DFT results

Crystal  Space group  System  Functional  Remark  Result
Al(C2H5)2 adsorbate on the Al/Ni-terminated NiAl(110) facet  -  -  r2SCAN+rVV10//rev-vdW-DF2  the same calculation in rev-vdW-DF2 missed its lab check  formation energy, ΔE_form, using solid Al, CH4 gas and H2 gas as references 1.78 eV
wurtzite ZnO  P63mc  Sn on Zn's site, charge +1, spin 1/2, about C3v symmetry, nucleus: Sn with 4 O at 2.01 to 2.02 Å, part of the defect and with the most spin  DD-PBE0 on HSE06 geometries  probably depends on the cell's size; the isotropic part lacks core polarization  isotropic component of the tin-119 hyperfine tensor -8421 MHz; ¹¹⁹Sn dipolar hyperfine coupling T (A∥ = a_iso + 2T) -0.76 MHz
amorphous phase of In-Ga-Zn-O with 2:1:2 cation stoichiometry  -  In atom (bonded to 5 O; 3.27 Å from the defect) at an O vacancy holding one H (charge +1; as H on metal; the missing O was bonded to 3 In; nearest metals In at 2.1 Å, In at 2.1 Å, In at 2.6 Å, In at 3.3 Å and Zn at 3.5 Å)  DFT (r2SCAN)  not checked against measurements; a learned potential made the glass; without the cell's charged background, about 0.2 eV higher per unit of positive charge; with the core hole its sign may differ  In 1s binding energy shift in the initial-state approximation, relative to the In mean in the pristine film 0.04 eV; change in the atom's initial-state In 1s binding energy on introducing the defect 0.06 eV
InGaZnO4 (amorphous, low density, 4.75 g/cm³)  -  O atom (of a hydroxyl; neighbours Ga at 1.90 Å (which has 4 O), Zn at 2.07 Å (5 O), In at 2.52 Å (5 O); H at 0.972 Å; 0.97 Å from the defect) at interstitial H (charge -1; as a hydroxyl; nearest metals Ga at 2.5 Å, Zn at 2.5 Å, Ga at 2.9 Å, Zn at 2.9 Å and Zn at 3.2 Å)  DFT (r2SCAN)  not checked against measurements; a learned potential made the glass; metals trap two of the electrons, and in HSE06 such forms are almost never as stable as charge +1; includes a lasting rearrangement of the glass; without the cell's charged background, about 0.2 eV higher per unit of positive charge; with the core hole its sign may differ  O 1s binding energy shift in the initial-state approximation, relative to the O mean in the pristine film 0.69 eV; change in the atom's initial-state O 1s binding energy on introducing the defect 0.79 eV
gas-phase reaction CoCp(vtms)(CO) → CoCp(vtms) + CO  -  vtms: vinyltrimethylsilane  a collision-limit estimate on ωB97M(2)//PBE0-D3(BJ)  not checked against measurements; the functionals disagree widely; far from the other functionals  log₁₀ of the upper-bound high-pressure-limit rate coefficient in s⁻¹ at 200 °C -11.8; log₁₀ of the upper-bound high-pressure-limit rate coefficient in s⁻¹ at 300 °C -6.4; log₁₀ of the upper-bound high-pressure-limit rate coefficient in s⁻¹ at 400 °C -2.6
N occupying the oxygen site in amorphous 1:1:4 In-Ga-Zn oxide  -  at the oxygen position bound to zinc at 1.91, 1.95 and 1.96 Å and to indium at 2.18 Å before defect formation  DFT (r2SCAN)  a learned potential made the glass; not checked against measurements, and a related check on crystals missed; a single hole may be bound too weakly; one site in one model; in a larger cell the conduction band may take its electrons  effective electron correlation energy (U) 0.79 eV
slab model of the cubic ZrO2 (111) surface (Fm-3m, free-standing, 5 cation layers)  -  with 2 adsorbed H2O per face in a 45 Å² surface unit cell  LDA on r2SCAN+rVV10 geometries  not checked against measurements; the film left that phase as it relaxed, and what it became depends on the search  surface excess energy per unit area relative to the parent crystal and gaseous H2O at 0 K, averaged over both sides 0.123 J m⁻²; relative energy (references: bulk monoclinic P21/c and free H2O, 0 K) 129.1 meV per cation
single Li atom on free-standing graphene with an O-doped divacancy (4 rim C atoms replaced by O)  -  at its final position after adsorption  r2SCAN+rVV10  this method missed its lab check  distance from the sheet's mid-plane 0.01 Å